Simulation summary

HSE06 ΔSCF on r²SCAN+rVV10 geometries predicts that a surface O atom (bonded to H and 3 Hf; donating an H bond to S; 1.3 Å below the adsorbate-free surface's top heavy atom) beside reacted H2S (split into SH (on Hf) and H (on O)) on hydroxylated m-HfO2(-111) surface with terminal OH, bridging OH and H2O coverages of 2.3, 2.3 and 2.3 nm⁻² (surface coverage 0.76 nm⁻²) (remark: its lab check passed, but had no case like this; other products may be lower) has an E_B(O 1s) (adsorbate-free surface E_vac = 0, calibrated to one experimental line) of 536.14 eV and an O 1s chemical shift referenced to the substrate's own O 1s line of 1.41 eV.
HSE06 ΔSCF on r²SCAN+rVV10 geometries gives an O atom (in Cl2OS; bonded to S, and to Si of the surface) of reacted SOCl2 (turned into CH3Cl2OS (with CH3 from the slab, on Si)) on α-cristobalite SiO2(101) with 2.4 OSiMe3 and 2.4 OH per nm² (coverage 0.61 per nm²) (remark: its lab check passed, but had no case like this; one of several forms of this termination; other products may be lower) an E_B(O 1s) (adsorbate-free surface E_vac = 0, calibrated to one experimental line) of 536.54 eV and an O 1s chemical shift referenced to the substrate's own O 1s line of -0.69 eV.
HSE06 ΔSCF on r²SCAN+rVV10 geometries predicts that a surface O atom (bonded to 3 Zr, and to Zr of the adsorbate; 1.0 Å below the adsorbate-free surface's top heavy atom) beside the adsorbed product of the step O-Zr(C5H5)(NMe2)2* → O-ZrH(C5H5)(NMe2)* + MeN=CH2 (earlier: ZrCp(NMe2)3 binds at O-H and loses NMe2 as HNMe2) on surface-hydroxylated m-ZrO2(-111) (4.5 OH_br/nm²) (surface coverage 0.75 nm⁻²) (remark: its lab check passed, but had no case like this; the product may have lower forms) has an E_B(O 1s) (adsorbate-free surface E_vac = 0, calibrated to one experimental line) of 534.66 eV and an O 1s chemical shift referenced to the substrate's own O 1s line of 0.02 eV.